{"formula": "Ag2Al2TeSe3", "sg": "C2", "case": "(110) surface, ending in Ag over Se, from the bulk band edges", "xc": "r2SCAN+rVV10", "electron affinity χ [eV]": 4.06}